Computed values

1. Mg₂Y Laves phase, neutral Mg_Y defect, supercell of 36 atoms, under yttrium-rich conditions: PET-OMat-S (machine-learned potential) defect formation energy 0.30 eV
2. MnCo(110) surface (Pm3̄m, cubic), 4.0-Å-thick slab: optB86b-vdW work function 4.86 eV
3. ordered RbCaAs₀.₅Sb₀.₅ (P4mm, tetragonal), neutral V_Ca defect, 24-atom supercell at +1.5% (001) epitaxial strain: PBEsol (remark: doubtful) net spin moment of the cell 2.002 μB
4. zinc-blende SiC(110) surface, hydrogen-terminated film, 7.7 Å thick: HSE06@PBE calculated smallest direct gap 3.145 eV [measured: bulk SiC (3C, F-43m): smallest direct gap = 6.0 eV (298 K)]
5. rock-salt ZrN, neutral V_N defect, supercell of 32 atoms, under nitrogen-rich conditions: PBEsol (remark: doubtful) defect formation energy 3.53 eV
6. TaSnS4 (P2/m), sheet, 1 layer: LDA work function 5.78 eV
7. AlIn₅P₂As₃Sb (P1, triclinic), neutral V_P defect (next to 1 Al and 3 In), 36-atom supercell: r2SCAN mean outward shift of the defect site's first shell of neighbours -0.130 Å, largest shift of a host atom 0.489 Å
8. hcp Rh(101̄1) surface, 8.2-Å-thick slab: PBEsol surface energy 2.54 J/m²